[r²SCAN+rVV10] amorphous InGaZnO4 with 6.9 OH per nm², band of the bend of OH bonded to Ga and Hf (the lower in wavenumber of 2 such; one mode per cell) at the reacting site after the step O-HfCl3* + H2O → O-HfCl2(OH)* + HCl (earlier: HfCl4 binds at O-H and loses Cl as HCl), 1.2 nm² cell (remark: not checked against measurements; one small patch, and a learned potential made the glass; other bonds also changed, which the equation doesn't show; the product may have lower forms): infrared intensity I_⊥ (per cell, field perpendicular to the surface plane) = 0.5 km/mol
[DFT (PBEsol)] otherwise clean Si(001)-2×1, band of the C-H stretch of CH bonded to three Si (one mode per cell) at the reacting site before the step Cl* + H* → HCl(g) (at the two atoms of one dimer (Si-Cl and C-H)), 2.4 nm² cell (remark: not checked against measurements; rough, from few k-points): absolute IR intensity A per cell (E ∥ surface, both directions summed) = 3.9 km/mol
[r²SCAN+rVV10] β-Si3N4(0001) covered with NH2 (6.0 nm⁻²) and NH (6.0 nm⁻²), band of the Si-N stretch of NH2 bonded to Si (mixed with the motion of the slab's own bonds; rock of NH2 bonded to Si; 8 modes per cell) at the reacting site after the step N-H* + MoCl5 → N-MoCl4* + HCl, slab model with a cell area of 1.5 nm² (remark: not checked against measurements; other bonds also changed, which the equation doesn't show; the product may have lower forms): infrared intensity I_⊥ (per cell, field perpendicular to the surface plane) = 77 km/mol
[r²SCAN+rVV10] hydroxylated α-cristobalite SiO2(101) (single silanols, 4.9 OH/nm²), band of the bend of OH bonded to Hf (the higher in wavenumber of 2 such; one mode per cell) at the reacting site before the step O-HfCl(OH)2* + H2O → O-Hf(OH)3* + HCl (earlier: HfCl4 binds at O-H and loses Cl as HCl, then H2O replaces the grafted group's Cl with OH, releasing HCl (twice)), slab model with a cell area of 1.6 nm² (remark: not checked against measurements; less sure, as it couples to atoms that were held): infrared intensity I_⊥ (per cell, field perpendicular to the surface plane) = 4.7 km/mol
[DFT (PBEsol)] hydroxyl-terminated α-Al2O3(0001) (15.3 μ-OH/nm²), band of the O-H stretch of hydrogen-bonded OH bonded to two Al and Ru (the lower in wavenumber of 2 such; one mode per cell) at the reacting site after the step O-H* + RuCp2 → O-Ru(C5H5)* + CpH, slab model with a cell area of 1.4 nm² (remark: not checked against measurements; the product may have lower forms; rough, from few k-points): absolute IR intensity A per cell (E ∥ surface, both directions summed) = 960 km/mol
[rev-vdW-DF2] (111)-oriented bixbyite Y2O3 with a hydroxylated surface (bridging OH: 3.1 nm⁻²), band of the O-H stretch of OH bonded to three Y (one mode per cell) at the reacting site after the step O-H* + MoO2Cl2 → O-MoO2Cl* + HCl, slab model with a cell area of 1.9 nm² (remark: not checked against measurements; the product may have lower forms): infrared intensity I_⊥ (per cell, field perpendicular to the surface plane) = 17 km/mol
[DFT (PBEsol)] hydroxyl-covered monoclinic HfO2(001) with 7.6 bridged OH groups per nm², band of the bend of OH bonded to two Hf (the highest in wavenumber of 4 such; one mode per cell) at the reacting site after the step O-H* + HfCl4 → O-HfCl3* + HCl, slab model with a cell area of 1.1 nm² (remark: not checked against measurements; the product may have lower forms; rough, from few k-points): absolute IR intensity A per cell (E ∥ surface, both directions summed) = 140 km/mol
[DFT (PBEsol)] bare GaAs(110) surface with no adsorbates, band of the antisymmetric N-C stretch of CH3 bonded to N (one mode per cell) at the reacting site after the step SiMe3(NMe2) → SiMe3* + NMe2*, slab model with a cell area of 1.4 nm² (remark: not checked against measurements; the product may have lower forms): infrared intensity I_⊥ (per cell, field perpendicular to the surface plane) = 0.7 km/mol
[DFT (PBEsol)] (0001)-oriented hexagonal La2O3 with a hydroxylated surface (OH coverage: 10.0 nm⁻²), band of the symmetric Si-C stretch of CH3 bonded to Si (one mode per cell) at the reacting site after the step O-H* + SiMe3(NMe2) → O-SiMe3* + HNMe2, slab model with a cell area of 1.2 nm² (remark: not checked against measurements; one of several forms of this termination; the product may have lower forms): infrared intensity I_⊥ (per cell, field perpendicular to the surface plane) = 0.4 km/mol
[DFT (PBEsol)] Ru(0001) (clean), band of the antisymmetric C-H stretch of CH3 bonded to Si (3 modes per cell) at the reacting site after the step SiMe3* → SiMe2* + Me* (earlier: SiMe3(NMe2) dissociates at its bond to NMe2), slab model with a cell area of 1.0 nm² (remark: not checked against measurements; the product may have lower forms): infrared intensity I_⊥ (per cell, field perpendicular to the surface plane) = 0.2 km/mol
[DFT (PBEsol)] bare Mo(110), band of the symmetric C-H stretch of CH3 bonded to Si (one mode per cell) at the reacting site after the step SiHMe3 → SiMe3* + H*, 1.1 nm² cell (remark: not checked against measurements; the product may have lower forms): infrared intensity I_⊥ (per cell, field perpendicular to the surface plane) = 7.0 km/mol
[DFT (PBEsol)] bare β-Ga2O3(010), band of the antisymmetric Si-C stretch of CH3 bonded to Si (mixed with the rock of CH3 bonded to Si; one mode per cell) at the reacting site after the step SiMe3(NMe2) → SiMe3* + NMe2*, 1.4 nm² cell (remark: not checked against measurements; the product may have lower forms; rough, from few k-points): absolute IR intensity A per cell (E ∥ surface, both directions summed) = 1.5 km/mol